Simulation summary

Within LDA, Al5N2P2Sb [R3m, No. 160] (+2.25% uniaxial strain along [11-20]) is found to have a N(E) within ~0.2 eV of EF of 0.195 states/eV per atom.
Cr2Ta2C3 [C2/m, No. 12] (+2% biaxial strain in the (010) plane) was studied in MS-PBEl, where its N(E) within ~0.2 eV of EF equals 0.469 states/eV per atom.
Within r²SCAN, CeFeGe3 [I4mm, No. 107] (+2% uniaxial strain along [001]) (remark: doubtful: the average over energy may be far from the value at the Fermi level itself, and can even change the other way) is found to have a N(E) within ~0.2 eV of EF of 0.870 states/eV per atom.
YCuAu2 [I4/mmm] (on the lattice of YPtAu2) was studied in r²SCAN, where its N(E) within ~0.2 eV of EF equals 0.475 states/eV per atom, its ⟨vF⟩ equals 5.085 10⁵ m/s, its orientationally averaged unscreened plasma frequency equals 4.762 eV, its in-plane Drude plasma frequency equals 5.224 eV, its free-carrier plasma energy in the c direction equals 3.668 eV and its ρ × λ (directional average) equals 13.49 10⁻¹⁶ Ω m².